[PET-OMat-S (machine-learned potential)] Sn7Ge4Si (space group P3m1): compression modulus = 42 GPa
[PBEsol] CsCdInCl6 (space group P312): compression modulus = 17 GPa